Crystal & Case & Functional & Remark & ¹⁷O C_Q [MHz] \\
\hline
amorphous InGaZnO4 & O atom (bonded to 2 Ga and 1 Zn at 1.84 to 2.03 Å), defect-free, quenched sample 8 & HSE06 on r²SCAN geometries & such values missed their lab check; a learned potential made the glass & -3.56 \\